Calculated properties

We ran rev-vdW-DF2 on arsenic(V) chloride in #194 and found that its calculated minimum direct band gap is 0.708 eV.
When BaMgNi5P2 in P4/mmm is calculated with PBEsol+DMFT, the highest long-lived on-site d-electron moment in the paramagnetic (PM) phase is 0.103 Bohr magnetons, the max. instantaneous d moment is 0.972 Bohr magnetons and the quasiparticle mass enhancement 1/Z is 1.371.
When Al5Hf2Ir in #12 is calculated with GGA-PBEsol, the N(E) within ~0.2 eV of E_F is 0.445 states/eV per atom.
We ran r²SCAN on Co6Ga4LiZn in #139 (biaxially strained by +0.5% in the (100) plane) and found that its N(E) within ~0.4 eV of E_F is 0.652 states/eV per atom, its strain energy per atom is 0.639 meV/atom and its mean biaxial stress (tension positive) is 1.748 GPa.